Simulation summary

Calculations on Na3Cm2(BO3)3 [Amm2] with r2SCAN shifted to the HSE06 gap yield a refractive index at long wavelengths of 1.76, an electronic permittivity of 3.09, a refractive index at 589 nm of 1.78, a birefringence at long wavelengths of 0.013, a birefringence at 589 nm of 0.013 and a Abbe number of 52.

Calculations on V6O5F19 [P1] with r2SCAN+U+rVV10 yield a mean Bader basin volume (V) of 6.4 Å³, a mean Bader basin volume (O) of 13.4 Å³ and a mean Bader basin volume (F) of 13.2 Å³.